## ScAu2Ga [P4/mmm], (001) surface, slab: large
BEEF-vdW, on RPBE's structures results
adsorption energy of H by BEEF-vdW: -0.08 eV
adsorption energy of S by BEEF-vdW: -1.07 eV
adsorption energy of H less that of S by BEEF-vdW: 0.99 eV

## Cu3SbTe4 [P-43m], (111) surface, slab: large
BEEF-vdW, on RPBE's structures results
adsorption energy of H by BEEF-vdW: 0.14 eV
adsorption energy of CO by BEEF-vdW: -0.55 eV
adsorption energy of H less that of CO by BEEF-vdW: 0.69 eV

## Mn2FeAl [Imm2], (112) surface, slab: large
BEEF-vdW, on RPBE's structures results
adsorption energy of H by BEEF-vdW: -0.79 eV
adsorption energy of N by BEEF-vdW: -0.96 eV
adsorption energy of H less that of N by BEEF-vdW: 0.17 eV

## C54 TiGe2 [Fddd], (011) surface, slab: large
BEEF-vdW, on RPBE's structures results
adsorption energy of H by BEEF-vdW: 0.03 eV
adsorption energy of N by BEEF-vdW: -0.67 eV
adsorption energy of H less that of N by BEEF-vdW: 0.70 eV

## Mg1 Pd2 Sb1(114) [I4/mmm], slab: large
BEEF-vdW, on RPBE's structures results
adsorption energy of H by BEEF-vdW: -0.10 eV
adsorption energy of CO by BEEF-vdW: -0.69 eV
adsorption energy of H less that of CO by BEEF-vdW: 0.59 eV

## Au8 Ta1 Ti7(001) [P4mm], slab: large
BEEF-vdW, on RPBE's structures results
adsorption energy of H by BEEF-vdW: 0.10 eV
adsorption energy of OH by BEEF-vdW: -0.31 eV
adsorption energy of H less that of OH by BEEF-vdW: 0.41 eV

## Be1 Ge2 Pt4 Si1(100) [P2_1], slab: large
BEEF-vdW, on RPBE's structures results
adsorption energy of H by BEEF-vdW: -0.09 eV
adsorption energy of CO by BEEF-vdW: -0.48 eV
adsorption energy of H less that of CO by BEEF-vdW: 0.39 eV

## Cu3AsTe4 [P-43m], (111) surface, slab: large
BEEF-vdW, on RPBE's structures results
adsorption energy of H by BEEF-vdW: 0.19 eV
adsorption energy of CO by BEEF-vdW: -0.59 eV
adsorption energy of H less that of CO by BEEF-vdW: 0.78 eV

## S4 Ti3(11-20) [P6_3/m], slab: large
BEEF-vdW, on RPBE's structures results
adsorption energy of H by BEEF-vdW: -0.46 eV

## Cu2Sb-type MnAlGe(111) [P4/nmm], slab: large
BEEF-vdW, on RPBE's structures results
adsorption energy of H by BEEF-vdW: -0.40 eV
adsorption energy of S by BEEF-vdW: -1.75 eV
adsorption energy of H less that of S by BEEF-vdW: 1.35 eV

## Ti7TaC8 [Fm-3m], (100) surface
BEEF-vdW, on RPBE's structures results
adsorption energy of H by BEEF-vdW: -0.32 eV
adsorption energy of OH by BEEF-vdW: -0.16 eV
adsorption energy of H less that of OH by BEEF-vdW: -0.16 eV

## Mg6Zr2C [R-3m], (0001) surface
BEEF-vdW, on RPBE's structures results
adsorption energy of H by BEEF-vdW: -0.04 eV
adsorption energy of N by BEEF-vdW: -0.70 eV
adsorption energy of H less that of N by BEEF-vdW: 0.66 eV

## As4 Ni3 Os1 Se4(100) [P1], slab: large
BEEF-vdW, on RPBE's structures results
adsorption energy of H by BEEF-vdW: 0.11 eV
adsorption energy of S by BEEF-vdW: 0.17 eV
adsorption energy of H less that of S by BEEF-vdW: -0.06 eV

## Ti5C4N [I4/m], (310) surface, slab: large
BEEF-vdW, on RPBE's structures results
adsorption energy of H by BEEF-vdW: -0.24 eV

## Ag9 Ru10 Sc10 Si1 Zr5(001) [I4], slab: large
BEEF-vdW, on RPBE's structures results
adsorption energy of H by BEEF-vdW: -0.08 eV
adsorption energy of CO by BEEF-vdW: -0.25 eV
adsorption energy of H less that of CO by BEEF-vdW: 0.17 eV

## Ir3 Pt1 Sn4(100) [P2_1/c], slab: large
BEEF-vdW, on RPBE's structures results
adsorption energy of H by BEEF-vdW: -0.34 eV
adsorption energy of S by BEEF-vdW: -0.44 eV
adsorption energy of H less that of S by BEEF-vdW: 0.10 eV

## Ca1 Cu9 In2(001) [P4/mbm]
BEEF-vdW, on RPBE's structures results
remark: relaxed again to a volume 8% larger than its try's
adsorption energy of H by BEEF-vdW: 0.14 eV

## Ge1 Hf3 N1(130) [Cmcm]
BEEF-vdW, on RPBE's structures results
adsorption energy of H by BEEF-vdW: -1.25 eV

## Co3 Ni1 Sn6 Te6(10-11) [R-3], slab: large
BEEF-vdW, on RPBE's structures results
adsorption energy of H by BEEF-vdW: -0.17 eV
adsorption energy of O by BEEF-vdW: 0.80 eV
adsorption energy of H less that of O by BEEF-vdW: -0.97 eV

## Nb1 Si4 Ta1(11-22) [P6_222]
BEEF-vdW, on RPBE's structures results
adsorption energy of H by BEEF-vdW: -0.27 eV

## Cr8Se13 [C2/m], (100) surface, slab: large
BEEF-vdW, on RPBE's structures results
remark: relaxed again to an a axis 7% longer than its try's
adsorption energy of H by BEEF-vdW: -0.20 eV
adsorption energy of OH by BEEF-vdW: 0.77 eV
adsorption energy of H less that of OH by BEEF-vdW: -0.97 eV

## Ni7Pt2B8 [C2/m], (001) surface, slab: large
BEEF-vdW, on RPBE's structures results
adsorption energy of H by BEEF-vdW: -0.20 eV
adsorption energy of S by BEEF-vdW: -1.14 eV
adsorption energy of H less that of S by BEEF-vdW: 0.94 eV

## Hf5 S8(01-12) [R-3m], slab: large
BEEF-vdW, on RPBE's structures results
adsorption energy of H by BEEF-vdW: 0.07 eV

## Ge1 Hf1 S1(001) [P4/nmm], slab: large
BEEF-vdW, on RPBE's structures results
adsorption energy of H by BEEF-vdW: 0.57 eV